DFT results

Within transition-state theory on optB88-vdW//r2SCAN+rVV10, tricarbonyl(trimethylenemethane)ruthenium adsorbed on a full inhibitor layer of trichloro(propyl)silane (bound by Si(nPr)Cl3 → SiC3H7Cl2* + Cl*; 2.0 per nm²) on Cu(111) (clean surface) (1.48 nm² surface unit cell) (remark: not checked against measurements; with estimated vibrations) is found to have a log10 of the molecular desorption rate constant in s⁻¹ at 150 °C of 10.7, a log10 of the molecular desorption rate constant in s⁻¹ at 250 °C of 12.1 and a log10 of the molecular desorption rate constant in s⁻¹ at 350 °C of 12.9.
Within transition-state theory on optB88-vdW//r2SCAN+rVV10, HfCl4 adsorbed on a full inhibitor layer of (dimethylamino)trimethylsilane (bound by SiMe3(NMe2) + H* → SiC3H9* + C2H7N; 3.9 per nm²) on amorphous Ta2O5 with 4.7 OH per nm² (1.27 nm² cell) (remark: not checked against measurements; one patch of a glass that a learned potential made; the slab has a lower form; with estimated vibrations) is found to have a log10 of the molecular desorption rate constant in s⁻¹ at 150 °C of 10.6, a log10 of the molecular desorption rate constant in s⁻¹ at 250 °C of 11.8 and a log10 of the molecular desorption rate constant in s⁻¹ at 350 °C of 12.5.
Within transition-state theory on optB88-vdW//r2SCAN+rVV10, tricarbonyl(trimethylenemethane)ruthenium adsorbed on a full inhibitor layer of ethanol (bound by EtOH → C2H5O* + ½ H2; 6.7 per nm²) on bare TiN(100) (1.78 nm² cell) (remark: not checked against measurements; its electronic state is in doubt; with estimated vibrations) is found to have a log10 of the molecular desorption rate constant in s⁻¹ at 150 °C of 12.6.
Within transition-state theory on r2SCAN+rVV10, TaCl5 adsorbed on a full inhibitor layer of (dimethylamino)trimethylsilane (bound by SiMe3(NMe2) + H* → SiC3H9* + C2H7N; 2.8 per nm²) on amorphous SiO2 with 4.1 OH per nm² (1.45 nm² cell) (remark: not checked against measurements; one patch of a glass that a learned potential made; the slab has a lower form; with estimated vibrations) is found to have a log10 of the molecular desorption rate constant in s⁻¹ at 250 °C of 13.0.